Q: What does transition-state theory on ωB97M-V//r2SCAN+rVV10 give for the reaction HfCl4 → HfCl3* + Cl* at a full inhibitor layer of (dimethylamino)trimethylsilane (bound by SiMe3(NMe2) + H* → SiC3H9* + C2H7N; 3.4 per nm²) on amorphous InGaZnO4 with 6.9 OH per 100 Å² of surface (surface cell area 1.16 nm², p = 10 Pa) (remark: not checked against measurements; from a constrained structure, not a true saddle; one patch of a glass that a learned potential made; the product can fall back, so it assumes a further step that takes 1 s; the slab has a lower form; with estimated vibrations)?
A: The log10 of the net rate per site in s⁻¹ at 150 °C, ignoring competing reactions is -19.0, the log10 of the net rate per site in s⁻¹ at 250 °C, ignoring competing reactions is -18.0 and the log10 of the net rate per site in s⁻¹ at 350 °C, ignoring competing reactions is -17.4.

Q: What does r2SCAN on r2SCAN+rVV10 geometries give for an F atom (in F6Mo; bonded to Mo; one of 2 alike) of reacted MoF6 (turned into F6MoO (with O from the slab, on Al)) on a-Al2O3 (7.2 F/nm²) (surface coverage 0.90 nm⁻²) (remark: one small patch, and a learned potential made the glass; the surface is metastable, as it has a lower form; other products may be lower)?
A: The F Bader charge (ground state) is -0.53 e.

Task: estimate the r2SCAN+rVV10 on rev-vdW-DF2 geometries result for an ordered monolayer of the amine C18H39N (R-NH2 → RNH2*, R = octadecyl) on unmodified Cu2O (111) surface (grafting density 3.23 molecules/nm², 1 per simulation cell) (remark: not checked against measurements; a non-stoichiometric surface may be more stable; includes a rearrangement of the surface).
Answer: energy of reaction per attached molecule starting from the unfunctionalised substrate and the gas (negative if downhill) -3.07 eV

Task: estimate the HISS result for substitutional magnesium on the gallium site (Mg_Ga) in β-Ga2O3 (Ga site, CN = 6 (O), d_avg = 2.00 Å, M = 2 μB (q = +1), 1 μB (q = 0), metastable at q = 0) (remark: this method missed its lab check).
Answer: donor level (+/0) above E_v 1.04 eV and donor level (+/0) below E_c 4.35 eV

Q: What does r2SCAN+rVV10 give for a shorted capacitor of tetragonal (P4mm) BaTiO3 (001) between Rh(001) electrodes (17 cation planes thick, ending in TiO2, fcc Rh strained to fit the film, abrupt single-domain model, at the interface that the polarization points toward) (remark: not checked against measurements)?
A: The height of the first electrode layer above the film's outermost cations is 1.94 Å, the rumpling of the electrode's first atomic plane is 0.00 Å, the total Bader charge in the interface-side half of the electrode slab is 0.36 e/nm², the average net charge on the film's outermost oxygen atoms from Bader analysis is -1.17 e and the maximum protrusion of film oxygen beyond the film's outermost cations is -0.10 Å.

Q: What does B2GP-PLYP-D3(BJ)//ωB97X-D3(BJ) give for the gas-phase dissociative ionization e⁻ + GeH2(OMe2) → GeH2 + Me2O⁺ + 2 e⁻ (remark: not checked against measurements)?
A: The reaction threshold energy from thermochemistry at 0 K is 10.56 eV.

Task: estimate the rev-vdW-DF2 result for H elimination from cyclo[CH2CH2CHCHCH]* to give CpH* and H* on the Al/Sc-terminated (111) facet of Al3Sc.
Answer: r(C···H) of the scissile bond in the transition structure 1.59 Å, TS imaginary mode frequency with a frozen slab (absolute value) 842 cm⁻¹, Bader charge on the adsorbate in the transition state (net) -1.62 e and zero-point energy contribution to the forward activation barrier -0.18 eV

Task: estimate the harmonic transition-state theory on r2SCAN+rVV10//rev-vdW-DF2 result for the reaction Ti(C6H6)2* → Ti(cyclo[CCHCHCHCHCH])(C6H6)* + H* on Si-terminated C54-TiSi2(111) precovered with 15.4 Si per nm² (surface cell area 1.82 nm²) (remark: the same calculation in rev-vdW-DF2 missed its lab check on clean surfaces' barriers; the surface itself rearranges; the barrier may be too high, as the path starts above the reactants' lowest state; the layer is metastable; the barrier may be too low, as DFT didn't follow the whole path).
Answer: log10 k_f(200 °C) in s⁻¹ 5.8, log10 k_f(300 °C) in s⁻¹ 7.0 and log10 k_f(400 °C) in s⁻¹ 7.8

Task: estimate the r2SCAN-D4//ωB97X-D3(BJ) result for the gas-phase DEA reaction Ru(O)H2 + e⁻ → RuH2 + O⁻ (remark: not checked against measurements).
Answer: reaction threshold energy from thermochemistry at 0 K 4.01 eV

Q: What does CCSD(T)//ωB97X-D3(BJ) give for the gas-phase dissociative electron attachment e⁻ + SiH3(OSiMe3) → SiH2(OSiMe3) + H⁻ (remark: not checked against measurements)?
A: The reaction threshold energy from thermochemistry at 0 K is 3.23 eV.

Q: What does B3LYP-D4/C-PCM give for the fourth transition state in the aqueous cleavage of the Si-N bond of Si(CH3)(NH2)2-NHSiH3 (a cluster model of SiCN) by HF (3 further explicit waters, etchant at 1 mol/L, associative path; at this point: Si-F forms)?
A: The silicon–nitrogen separation along the bond to the leaving group is 1.755 Å, the imaginary frequency magnitude is 123 cm⁻¹, the forming Si–F bond distance is 2.375 Å and the entering group–reaction centre–leaving group angle is 173 deg.

Q: What does rev-vdW-DF2 give for Cu(vtms) adsorbed on Cu(111) (vtms: vinyltrimethylsilane, SiC5H12)?
A: The net Bader charge of the adsorbate is 0.21 e, the adsorbate-induced work function change, one adsorbate per 0.9 nm² is -1.02 eV and the highest harmonic wavenumber of the adsorbate is 3088 cm⁻¹.

Q: What does HSE06 on r2SCAN+rVV10 geometries give for a (101)-oriented TiO2/GeO2 superlattice in the rutile structure (fully relaxed P21/c cell, repeat of 2 + 1 cation layers) (remark: not checked against measurements)?
A: The calculated bandgap is 3.65 eV.

Task: estimate the optB88-vdW on rev-vdW-DF2 geometries result for an ordered monolayer of the thiol C8H18S (R-SH → RS* + H*, R = octyl, H* on a surface anion) on pristine (-111) facet of monoclinic-phase ZrO2 (remark: this kind of calculation missed its lab check; at one density or more, protons moved, so the layer isn't quite the equation's product).
Answer: optimal packing density in terms of energy per molecule, comparing 2.25 and 4.51 2.25 molecules/nm²

Task: estimate the hybrid DFT (HSE06) result for substitutional gallium on the titanium site (Ga_Ti) in rutile TiO2 (charge +1, spin 1, about Cs symmetry, nucleus: O with 2 Ti at 1.89 to 1.99 Å and 1 Ga at 1.97 Å, 2.77 Å from the atom with the most spin, mean of 2 alike).
Answer: Fermi contact hyperfine coupling a_iso of ¹⁷O -3.07 MHz, anisotropic part b of the ¹⁷O hyperfine interaction (A∥ = a_iso + 2b) 1.51 MHz, electric quadrupole interaction constant eQV_zz/h of O-17 -2.97 MHz, quadrupole asymmetry parameter 0.63, integrated spin magnetization in the atom's Voronoi volume 0.030 electrons and integrated s spin density inside the atomic PAW sphere 0.001 electrons

Task: estimate the PBEsol on r2SCAN geometries result for B_Ru in a-Ru50Ta50 (arithmetic mean over sites) (remark: not checked against measurements; a learned potential made the glass; some hops differ from the host atom's; only 2 sites gave a value; sites were chosen for an easy hop of the host's atom).
Answer: E_b(solute–V_Ru), neighbouring pair, positive for attraction 0.28 eV